{"formula": "BH* → B* + H* on Mo(321)", "xc": "harmonic transition-state theory on r2SCAN+rVV10//rev-vdW-DF2", "remark": "the same calculation in rev-vdW-DF2 missed its lab check on barriers", "log10 of the forward rate constant in s⁻¹ (200 °C)": 9.7, "log10 of the forward rate constant in s⁻¹ (300 °C)": 10.3, "log10 of the forward rate constant in s⁻¹ (400 °C)": 10.7, "log10 of the backward rate constant in s⁻¹ (300 °C, per site at unit coverages)": 9.2}
{"formula": "elementary step SiCl2I* → SiCl2* + I* on the Si-terminated (011) surface of PtSi (axes b < a < c)", "xc": "harmonic transition-state theory on rev-vdW-DF2", "remark": "this method missed its lab check on barriers", "log10 of the forward rate constant in s⁻¹ (200 °C)": 11.3, "log10 of the forward rate constant in s⁻¹ (300 °C)": 11.6, "log10 of the forward rate constant in s⁻¹ (400 °C)": 11.7, "log10 of the backward rate constant in s⁻¹ (300 °C, per site at unit coverages)": 7.6}
{"formula": "the reaction CHNH2* → CHNH* + H* on N/Ti-terminated TiN(100)", "xc": "harmonic transition-state theory on RPBE//rev-vdW-DF2", "remark": "the barrier may be too low, as DFT didn't follow the whole path", "log10 of the forward rate constant in s⁻¹ (200 °C)": 7.4, "log10 of the forward rate constant in s⁻¹ (300 °C)": 8.6, "log10 of the forward rate constant in s⁻¹ (400 °C)": 9.5, "log10 of the backward rate constant in s⁻¹ (300 °C, per site at unit coverages)": 6.6}
{"formula": "surface reaction HCHO_ads → HCO_ads + H_ads on tetragonal MoSi2(110) terminated by both Mo and Si atoms", "xc": "harmonic transition-state theory on rev-vdW-DF2", "remark": "this method missed its lab check on barriers", "log10 of the forward rate constant in s⁻¹ (200 °C)": 8.5, "log10 of the forward rate constant in s⁻¹ (300 °C)": 9.4, "log10 of the forward rate constant in s⁻¹ (400 °C)": 10.0, "log10 of the backward rate constant in s⁻¹ (300 °C, per site at unit coverages)": 8.1, "log10 of the reaction probability per collision from the gas (300 °C)": 0.0}